First-principles data

We ran r2SCAN+U with the gap of HSE06, with independent particles on RhVO4 (I41md) (gap: HSE06, wavelength: 450, period: 123, width: 37, height: 185) and found that its refractive index n of the film at 450 nm is 3.07 and its imaginary part of the film's refractive index at 450 nm is 2.15.